Simulation summary

Crystal  Space group  Functional  Bulk modulus B$_0$ [GPa]
Mg2ZrTi3O10  Cm  rigid-ion Morse (force field)  163